{"formula": "SrAgSn3", "sg": "I4mm, #107", "xc": "GGA-PBEsol", "lowest optical phonon at the zone centre (negative if imaginary) [cm⁻¹]": 42.87}